DFT results

La₅Cu₄Zn (space group P4/mmm) by DFT-r2SCAN => volume per atom 24.7 Å³/atom
GdCoC (space group P42/mmc), Y substituting for Gd, 25% Y by optB86b-vdW+U => DOS within ~0.4 eV of E_F 0.717 states/eV per atom, spin polarization near the Fermi level 17.48 %, M_tot per cell 20.43 μ_B, maximum atom-resolved spin moment 6.890 μ_B
Hf₄Zr₂GaSb₂ (space group Amm2) by DFT-r2SCAN => formation enthalpy -0.66 eV/atom
TaCo2Ni, (100) film, about 9 Å thick by DFT-HSE06 => total magnetic moment per atom 0.79 μ_B/atom
Ti₂Ni₂AlBi(110) surface (space group I4̄2d), 8.3 Å thick by SOGGA => surface formation energy 1.95 J m⁻²
tetragonal yttrium disilicide by vdW-DF-cx => DOS within ~0.4 eV of E_F 0.438 states/eV per atom
BaMgAu₂Ga (space group I4̄m2), substitutional indium impurity at the gold site (In_Au), 1 of 10 replaced by DFT-HSE06 (remark: doubtful: it includes the strain energy of another functional's geometry) => ΔE_sub 0.59 eV
Ba₈La (space group I4/mmm) by DFT-r2SCAN => unit-cell parameter a 12.99 Å, lattice parameter c 6.528 Å, volumetric mass density 3.730 g/cm^3, average distance from each atom to its closest neighbor 4.194 Å, shortest interatomic distance d_min 4.156 Å
MnNi₂(101) surface (space group I4₁/amd), 10.4 Å thick by DFT-r2SCAN => average distance from each atom to its closest neighbor 2.460 Å, slab thickness d between the centres of the outermost atoms 10.04 Å, shortest interatomic distance d_min 2.375 Å
Nb₂Co₃Al(101̄0) surface (space group P6₃/mmc), 12.6 Å thick by DFT-r2SCAN => DOS within ~0.2 eV of E_F 1.143 states/eV per atom
WMo2Al8 (space group C2/m), Hg substituting for Al (next to 8 Al, 3 Mo and 1 W), 1 in 24 by DFT-r2SCAN => unit-cell parameter a 9.222 Å, unit cell dimension b 3.658 Å, lattice parameter c 10.01 Å, average distance from the dopant site to its 12 nearest neighbors 2.815 Å, ΔV/V (per-atom volumes) 1.091 %
ordered In₀.₈₇₅Al₀.₁₂₅P₀.₅As₀.₅ (space group Pm), neutral aluminum-on-phosphorus antisite (Al_P) (site 3 of 4), 32-atom simulation cell by DFT-PBEsol => calculated energy of the lowest unoccupied state relative to the highest occupied state 0.000 eV
MnAu₂Ag(100) surface (space group I4̄m2), 8.0 Å thick by DFT-HSE06 (remark: doubtful) => DOS within ~0.2 eV of E_F 0.337 states/eV per atom, spin polarization near the Fermi level -32.65 %
IrPt₃Sb₈(0001) surface (space group R3̄), 3.7 Å thick by MACE-MPA-0 (machine-learned potential) => surface formation energy 0.56 J m⁻²
SrCoZnP (space group P4/nmm) by DFT-HSE06 => total magnetic moment per atom 0.13 μ_B/atom
Ba2Ag2Se3 (space group P-1), Pb substituting for Ag (site 2 of 2), 1 in 8 by DFT-r2SCAN => M_tot per cell 1 μ_B, maximum atom-resolved spin moment 0.231 μ_B